- iron(II) ultraphosphate (FeP4O11) (space group P-1): r²SCAN+U P–O nearest-neighbor distance 1.45 Å, Fe–O nearest-neighbor distance 2.02 Å